| Crystal | Space group | System | Functional | Enthalpy of solution of Mg [eV] | Solution energy of Mg referenced to its chemical potential at saturation [eV] | Misfit volume of Mg [Å³] |
|---|---|---|---|---|---|---|
| AlB2-type NbB$_2$ | P6/mmm | dilute-limit Mg incorporation | DFT-r2SCAN | -0.59 | -0.33 | -0.5 |